Calculated properties

migration of hydrogen in the plane of the coincidence interface between Ir(111) and the Ti-terminated (111) face of TiN, matched at 16:13 surface cells, rotated by 13.9°, TiN strained by 0.8% and 0.8%; DFT-PBEsol (remark: the same calculation in r2SCAN missed its lab check; an idealized interface); E_m(H_i) along [-101]: 0.50 eV; E_m(H_i) along [1-21]: 0.50 eV
diffusive transport of hydrogen along the Σ3[1-10](112) symmetric tilt GB in iridium (fcc); DFT-PBEsol (remark: the same calculation in r2SCAN missed its lab check); E_m(H_i) along [1-10]: 0.07 eV; E_m(H_i) along [11-1]: 0.89 eV